Computed values

* ReCoB in Pnma: DFT (PBE) formation energy per atom -0.27 eV atom⁻¹